interstitial H near the interface of Al2O3 on Si(001) (1.0 Å into the amorphous Al2O3 from interface 2, the lower (001) face of Si against Al2O3, bonded to 1 O at charge +1, bonded to 1 Si at charge -1, Fermi level at the VBM of Si, against H2 molecules) was studied in HSE06 (remark: one site in one model; its rebonding leaves an atom further out short of a bond; not checked against measurements), where its formation energy (charge 0) equals 1.59 eV.
Within rev-vdW-DF2, C2 adsorbed on Si/Ti-terminated Ti5Si3(0001) (remark: this method missed its lab check; the program warned about an electronic state; an adsorbed atom has sunk below the surface) is found to have a formation energy (against CH4(g) and H2(g)) of 0.78 eV.
interstitial K atom in the vicinity of the SiO$_2$/Si$_3$N$_4$ interface (2.6 Å into the amorphous SiO2 from interface 2, bonded to 7 O at charge +1, Fermi level at the VBM of amorphous Si3N4, against bcc K) was studied in r²SCAN (remark: one site in one model; not checked against measurements), where its formation energy (charge +1) equals -3.32 eV.
Ir(CH$_2$CCH$_2$)(CO)$_3$ on CH$_3$C-precovered Ir(111) (6.2 CH$_3$C/nm²) (1.61 nm² cell) was studied in optB88-vdW//rev-vdW-DF2 (remark: the same calculation in rev-vdW-DF2 missed its lab check on clean surfaces; an adsorbed state may be short-lived), where its formation energy (against Ir(s), CH4(g), H2O(g) and H2(g)) equals 7.85 eV and its change in adsorption energy from the clean surface (positive if weaker) equals 2.03 eV.
Within r²SCAN+rVV10//rev-vdW-DF2, Cp adsorbed on Ni-terminated δ-Ni2Si(100) (axes b < a < c) precovered with 15.3 Si per nm² (1.05 nm² cell) (remark: the same calculation in rev-vdW-DF2 missed its lab check on clean surfaces) is found to have a formation energy (against CH4(g) and H2(g)) of 6.03 eV and a change in adsorption energy from the clean surface (positive if weaker) of 0.92 eV.
SiH2I adsorbed on Si-terminated PtSi(011) (axes b < a < c) precovered with 4.4 PF3 per nm² (1.58 nm² cell) was studied in r²SCAN+rVV10//rev-vdW-DF2 (remark: the same calculation in rev-vdW-DF2 missed its lab check on clean surfaces; the surface itself rearranges; the layer rearranges into a higher form than its reference, and a lower one may exist; an adsorbed state may be short-lived; the layer has a lower arrangement that the search missed; the search may have missed a lower arrangement of the layer), where its formation energy (against SiH4(g), HI(g) and H2(g)) equals -1.57 eV and its change in adsorption energy from the clean surface (positive if weaker) equals 0.41 eV.
interstitial-type O defect near the boundary of non-crystalline HfO$_2$ on non-crystalline InGa$_3$Zn$_2$O$_8$ (0.2 Å into the amorphous InGa3Zn2O8 from interface 1, bonded to 1 Hf + 1 O + 1 Zn at charge 0, bonded to 1 Hf + 1 In + 1 Zn at charge -2, Fermi level at the VBM of amorphous InGa3Zn2O8, against O2 molecules) was studied in r²SCAN (remark: one site in one model; includes a wider rearrangement of the stack; the defect moves or rebonds away from this site; not converged with the cell's size; its depth differs with its charge; not checked against measurements), where its formation energy (charge -2) equals 2.87 eV.
Within HISS, H interstitial near the Si$_2$N$_2$O–Si(001) interface (0.5 Å into the Si from interface 1, bonded to 1 Si at charge +1, bonded to 1 Si at charge -1, Fermi level at the VBM of Si, against H2 molecules) (remark: one site in one model; not checked against measurements) is found to have a formation energy (charge 0) of 0.88 eV.
Within RPBE//rev-vdW-DF2, Al(CH$_3$) on Al/Rh-terminated RhAl(110) with 15.8 preadsorbed Al atoms/nm² (1.01 nm² cell) (remark: the same calculation in rev-vdW-DF2 missed its lab check on clean surfaces; the surface itself rearranges) is found to have a formation energy (against Al(s), CH4(g) and H2(g)) of 0.65 eV and a change in adsorption energy from the clean surface (positive if weaker) of 1.29 eV.
Within optB88-vdW//rev-vdW-DF2, Sc(MeCp) adsorbed on Sc/Si-terminated ScSi(010) (axes c < a < b) (remark: the same calculation in rev-vdW-DF2 missed its lab check) is found to have a formation energy (against Sc(s), CH4(g) and H2(g)) of 4.88 eV.
cyclo[C(CH2CH3)(SiI2)CHCHCHCH] adsorbed on Co/Si-terminated CoSi2(110) was studied in r²SCAN+rVV10//rev-vdW-DF2 (remark: the same calculation in rev-vdW-DF2 missed its lab check; some starts fell apart, so it may be short-lived), where its formation energy (against CH4(g), SiH4(g), HI(g) and H2(g)) equals 3.84 eV.
BH$_2$/Rh(111) with 1.9 acac nm⁻² preadsorbed (1.57 nm² cell, acac: acetylacetonate) was studied in rev-vdW-DF2 (remark: this method missed its lab check on clean surfaces), where its formation energy (against BH3(g) and H2(g)) equals -2.23 eV.
Within r²SCAN+rVV10//rev-vdW-DF2, Si* on Mo(110) with 11.4 pre-adsorbed Si* per nm² (1.75 nm² cell) (remark: the same calculation in rev-vdW-DF2 missed its lab check on clean surfaces) is found to have a formation energy (against SiH4(g) and H2(g)) of -0.94 eV.
SiH3 adsorbed on Si-terminated NbSi2(10-12) precovered with 3.9 N(CH3)2 per nm² (1.53 nm² cell) was studied in r²SCAN+rVV10//rev-vdW-DF2 (remark: the same calculation in rev-vdW-DF2 missed its lab check on clean surfaces), where its formation energy (against SiH4(g) and H2(g)) equals -0.49 eV and its change in adsorption energy from the clean surface (positive if weaker) equals 0.49 eV.
Within rev-vdW-DF2, CH$_3$C(C)(CH$_3$)NH$_2$/W(110) (remark: this method missed its lab check) is found to have a formation energy (against CH4(g), NH3(g) and H2(g)) of 1.26 eV.
V_O near the interface of nitrided SiO$_2$ on Si(110) (0.6 Å into the amorphous SiO2 from interface 1, at a site bonded to 2 Si, Fermi level at the VBM of Si, against O2 molecules) was studied in HISS (remark: one site in one model; not checked against measurements), where its formation energy (charge 0) equals 4.61 eV.
Within r²SCAN+rVV10//rev-vdW-DF2, SiHI$_2$ adsorbed on the CO-precovered (3.4 nm⁻²), Co/Si-terminated CoSi(100) surface (1.17 nm² cell) (remark: the same calculation in rev-vdW-DF2 missed its lab check on clean surfaces; the slab's lower magnetic state isn't used) is found to have a formation energy (against HI(g), SiH4(g) and H2(g)) of -3.77 eV and a change in adsorption energy from the clean surface (positive if weaker) of 0.36 eV.
Within r²SCAN+rVV10//rev-vdW-DF2, CF$_3$C(O)CC(CF$_3$)O adsorbed on Al/Cu-terminated η2-CuAl (001) (b < c < a axis convention) (remark: the same calculation in rev-vdW-DF2 missed its lab check) is found to have a formation energy (against H2O(g), CH4(g), HF(g) and H2(g)) of 8.30 eV.
an N vacancy near the interface of HfO2 on GaN(0001) (6.2 Å into the GaN from interface 2, the N face, (000-1), of GaN against HfO2, at a site bonded to 4 Ga, Fermi level at the VBM of GaN, against N2 molecules) was studied in HSE06 (remark: one site in one model; not checked against measurements), where its formation energy (charge +3) equals -0.11 eV, its formation energy (charge +2) equals 0.55 eV, its formation energy (charge +1) equals 1.05 eV, its formation energy (charge 0) equals 4.14 eV and its formation energy (charge -1) equals 7.23 eV.
an As-site vacancy near the interface of Al$_2$O$_3$ atop As-terminated GaAs(001) (0.7 Å into the GaAs from interface 1, the upper As-terminated (001) face of GaAs against Al2O3, at a site bonded to 2 Al + 2 Ga, Fermi level at the VBM of GaAs, against grey As) was studied in HISS (remark: one site in one model; includes a wider rearrangement of the stack; the defect moves or rebonds away from this site; not checked against measurements), where its formation energy (charge -1) equals 3.73 eV.
Within HISS, a Ga vacancy near the interface of SiO2 on the polar faces of Al0.25Ga0.75N (3.2 Å into the Al0.25Ga0.75N from interface 1, the metal face, (0001), of Al0.25Ga0.75N against SiO2, at a site bonded to 4 N, Fermi level at the VBM of Al0.25Ga0.75N, against α-Ga) (remark: one site in one model; not converged with the cell's size; a hybrid's energy for a metal is a doubtful reference; not checked against measurements) is found to have a formation energy (charge -3) of 15.65 eV.
Within HSE06, a Si vacancy near the interface of HfO2/SiO2 on Si0.75Ge0.25(001) strained to Si (7.3 Å into the Si0.75Ge0.25 from interface 4, the lower (001) face of Si0.75Ge0.25 against SiO2, at a site bonded to 1 Ge + 3 Si, Fermi level at the VBM of Si0.75Ge0.25, against Si) (remark: one site in one model; includes a wider rearrangement of the stack; not converged with the cell's size; not checked against measurements) is found to have a formation energy (charge -1) of 3.94 eV.
Within optB88-vdW//rev-vdW-DF2, CH$_2$CHCHC/HfSi(210) (Si termination, lattice parameters b < c < a) (remark: the same calculation in rev-vdW-DF2 missed its lab check) is found to have a formation energy (against CH4(g) and H2(g)) of 3.80 eV.
Within RPBE//rev-vdW-DF2, CH$_2$CHCH$_2$ adsorbed on Al/Cu-terminated θ-CuAl$_2$(101) (remark: the same calculation in rev-vdW-DF2 missed its lab check; the surface itself rearranges) is found to have a formation energy (against CH4(g) and H2(g)) of 3.56 eV.
Within r²SCAN, nitrogen on the oxygen site near the interface of a-Al$_2$O$_3$ on a-InGaZn$_4$O$_7$ (1.0 Å into the amorphous InGaZn4O7 from interface 1, at a site bonded to 1 Al + 2 Ga + 1 Zn, Fermi level at the VBM of amorphous InGaZn4O7, against N2 molecules and O2 molecules) (remark: one site in one model; includes a wider rearrangement of the stack; not converged with the cell's size; not checked against measurements) is found to have a formation energy (charge +4) of 3.81 eV.
H interstitial near the HfSiO$_4$–Si(001) interface (0.1 Å into the amorphous HfSiO4 from interface 2, the lower (001) face of Si against HfSiO4, bonded to 2 Si at charge +1, bonded to 1 Si at charge -1, Fermi level at the VBM of Si, against H2 molecules) was studied in HISS (remark: one site in one model; not checked against measurements), where its formation energy (charge +1) equals -0.01 eV, its formation energy (charge 0) equals 0.92 eV and its formation energy (charge -1) equals 1.97 eV.
Within r²SCAN, Zn on Al's site near the interface of amorphous Al2O3 on amorphous InGa3Zn2O8 (1.5 Å into the amorphous Al2O3 from interface 1, at a site bonded to 4 O, Fermi level at the VBM of amorphous InGa3Zn2O8, against hcp Zn and fcc Al) (remark: one site in one model; not checked against measurements) is found to have a formation energy (charge -1) of 5.70 eV.
Within HISS, Fe on Si's site near the interface of pseudomorphic Si0.75Ge0.25 on Si(001) (2.1 Å into the Si0.75Ge0.25 from interface 1, at a site bonded to 4 Si, Fermi level at the VBM of Si0.75Ge0.25, against bcc Fe and Si) (remark: one site in one model; a hybrid's energy for a metal is a doubtful reference; not checked against measurements) is found to have a formation energy (charge +1) of 2.63 eV, a formation energy (charge 0) of 2.59 eV, a formation energy (charge -1) of 2.88 eV and a formation energy (charge -2) of 3.84 eV.
Within optB88-vdW//rev-vdW-DF2, RuAl(110) slab with Al/Ru termination carrying adsorbed Al(CH$_3$CH(CH$_2$)CH$_3$)2 (remark: the same calculation in rev-vdW-DF2 missed its lab check) is found to have a formation energy (against Al(s), CH4(g) and H2(g)) of 2.81 eV.
Within r²SCAN+rVV10, an extra oxygen atom in an interstitial position near the boundary between HfO$_2$ (amorphous) and WSe$_2$ (monolayer) (0.2 Å into the monolayer WSe2 from interface 1, bonded to 1 Hf + 1 Se at charge 0, bonded to 3 Hf at charge -2, Fermi level at the VBM of monolayer WSe2, against O2 molecules) (remark: one site in one model; the defect moves or rebonds away from this site; its depth differs with its charge; not checked against measurements) is found to have a formation energy (charge -2) of -1.75 eV.
Within RPBE on r²SCAN geometries, the $\mathrm{V_{Si}}^{0}$ defect in cubic NiSi$_2$ (Fm-3m, no. 225) (rich limits set by the pure elements or spontaneous vacancies, ignoring other compounds) (remark: not checked against measurements) is found to have a formation energy (Ni-rich) of 0.12 eV and a formation energy (Si-rich) of 0.59 eV.
Ni(CH$_2$CHCH) on a NiSi(010) surface terminated by both Ni and Si atoms (indexed with b < a < c) was studied in RPBE//rev-vdW-DF2 (remark: the same calculation in rev-vdW-DF2 missed its lab check), where its formation energy (against Ni(s), CH4(g) and H2(g)) equals 2.75 eV.